When the reaction B(CH3)3(g) → B(CH3)2* + CH3* (dissociative adsorption; B(CH3)2 goes to the C atom and CH3 to the Si atom) at an atom of a step's edge and a top atom bonded to it (bare C and bare Si) on otherwise H-passivated 4H-SiC(0001) surface with bilayer-high steps (lateral cell area of 2.62 nm²) is calculated with ωB97M-V//r²SCAN+rVV10 (remark: r2SCAN+rVV10 missed its lab check on barriers), the activation barrier (from the adsorbed state) is 0.11 eV, the transition-state energy (relative to the separated reactants) is -0.50 eV, the reverse barrier is 2.19 eV and the overall barrier (largest rise from any state to a later one) is 0.11 eV. When YCp3 adsorbed on hydroxylated α-Al2O3(0001), with 15.3 bridging OH per nm² (coverage 0.73 per nm², intact) is calculated with HSE06-D3//r²SCAN+rVV10 (remark: not checked against measurements), the adsorption energy (negative if bound) is -1.11 eV.